DFT results

Compound & System & Method & Remark & IP [eV] \\
\hline
W3S4Se2 & 2D form, strained +3% along both in-plane axes & PW91 & doubtful & 5.23 \\
Ge4NH4I & 2D form & DFT (PBE) & doubtful & 4.46 \\
ZrTiSn2S8 & sheet, +3% biaxial strain in its plane & r2SCAN meta-GGA & - & 7.06 \\
Bi2Se3 & sheet & r2SCAN meta-GGA & - & 6.22 \\
HfSSe & 2D form & MS2 & - & 5.99 \\
MgH2O2 & sheet & PBEsol+U & - & 4.42 \\
CdZnCl4 & 2D form, with the lattice vectors of MgZnCl4 & DFT (PBEsol) & - & 7.57 \\
TiF3 & 2D form & HSEsol & doubtful: this k-mesh is coarse for a metal & 6.76 \\
GeSb2Te4 & 2D form & DFT (PBE) & doubtful & 4.58 \\
Pb2SSe & 2D form, uniaxially strained in-plane by +2%, normal to a shortest lattice vector, remaining dimensions unchanged & DFT (PBE) & doubtful & 4.49 \\
HfZrSnS6 & 2D form, strained +1.2% along both in-plane axes & DFT (PBE) & - & 6.72 \\
Al2SeS & 2D form & HSE06 hybrid DFT & - & 6.60 \\